Calculated properties

Task: estimate the transition-state theory on RPBE with r2SCAN+rVV10's prefactor result for a lone Ir adatom on 1.5% biaxially compressed Cu(100) (remark: not checked against measurements).
Answer: single-path hopping rate in the most favourable direction at 25 °C 3.8e-06 s⁻¹, single-path hopping rate in the most favourable direction at 100 °C 0.015 s⁻¹, single-path hopping rate in the most favourable direction at 250 °C 190 s⁻¹ and single-path hopping rate in the most favourable direction at 400 °C 35000 s⁻¹

Task: estimate the transition-state theory on r2SCAN+rVV10 result for a lone Ni adatom on the Ru(0001)-(1×1)-H surface with H at the fcc sites (remark: this method missed its lab check on barriers).
Answer: single-path hopping rate in the most favourable direction at 25 °C 550000 s⁻¹, single-path hopping rate in the most favourable direction at 100 °C 1.2e+07 s⁻¹, single-path hopping rate in the most favourable direction at 250 °C 4.3e+08 s⁻¹ and single-path hopping rate in the most favourable direction at 400 °C 3.1e+09 s⁻¹